{"formula": "PdAl2", "sg": "Fm-3m", "xc": "r2SCAN-L", "density of states within about 0.2 eV of the Fermi level [states/eV per atom]": 0.389, "mean Fermi velocity [10⁵ m/s]": 10.53}
{"formula": "CoNi3Cu8", "sg": "P-3m1, #164", "xc": "OFR2", "density of states within about 0.4 eV of the Fermi level [states/eV per atom]": 0.658, "spin polarisation near the Fermi level [%]": -34.81, "largest spin moment on one atom [μB]": 1.721}
{"formula": "AuCuZn2", "sg": "Pmmn, #59", "xc": "HSE", "density of states within about 0.4 eV of the Fermi level [states/eV per atom]": 0.211}
{"formula": "SrGeNb2O8", "sg": "C2/m, #12", "case": "(001) in-plane biaxial strain of -2%", "xc": "HSE", "remark": "without LO-TO splitting", "highest zone-center phonon [cm⁻¹]": 945}